compound	symmetry	system	method	remark	result
reaction of [Ru(C₂H₈N₂)(H₂O)₄]²⁺ with C₂H₈N₂ in water to give [Ru(C₂H₈N₂)₂(H₂O)₂]²⁺ and 2 H₂O	-	ligand, in any protonation state: ethylenediamine	ωB97M-V/C-PCM//B3LYP-D4 with no outer waters	the same calculation in ωB97M-V/SMD missed its lab check	log10 of the complex formation constant at 25 °C 22.6
aqueous cleavage of the Si-Ge bond of Si(OH)-Ge at a corner of a ten-atom cage cut from silicon and capped with H, as on a (111) face, with Si elsewhere (a cluster model of SiGe) by OH⁻	-	3 more waters included explicitly, 1 mol dm⁻³ etchant, proceeds directly with no adduct	LC-ωPBE-D3(BJ)/SMD//B3LYP-D4	this method missed its lab check	free energy of the pre-reaction complex with respect to the isolated reactants at 25 °C -13.7 kJ mol⁻¹; first-step Gibbs energy barrier relative to the infinitely separated reactants (Si–O bond making, Si–Ge bond breaking and H transfer, 25 °C) 51.5 kJ mol⁻¹; relative Gibbs energy ΔG of the intermediate (bond cleaved, incoming group bound to the central atom, 25 °C, separated reactants as zero) 7.0 kJ mol⁻¹; Gibbs energy ΔG of transition state 2 (transfer of hydrogen) relative to the infinitely separated reactants at 25 °C 24.3 kJ mol⁻¹; ΔG of the product complex vs. separated reactants (25 °C) -52.6 kJ mol⁻¹
elementary step Ru(CH₂CHCHCH₂)(CO)₃* → Ru(CH₂CHCHCH₂)(CO)₂* + CO* over Ru(0001) in the presence of 7.5 preadsorbed NH species per nm²	-	A = 1.59 nm²	harmonic transition-state theory on rev-vdW-DF2	this method missed its lab check on clean surfaces' barriers; the layer has a lower arrangement that the search missed; may be too fast, as any rise to the separated fragments isn't counted	log10(reaction probability per collision from the gas) at 300 °C, site blocking by the layer ignored 0.0
monoclinic ZrO2	P21/c	F on O's site next to N on O's site, charge +1, spin 1/2, on the O site with 3 Zr at a mean 2.09 Å and the O site with 3 Zr at a mean 2.09 Å, about C1 symmetry, nucleus: Zr with 5 O at 2.04 to 2.23 Å, 1 F at 2.20 Å and 1 N at 2.20 Å, 2.2 Å from the atom with the most spin	DD-PBE0 on HSE06 geometries	this charge is never the stable one; the isotropic part lacks core polarization	b(⁹¹Zr) (axial hf coupling, A∥ = a + 2b) 0.53 MHz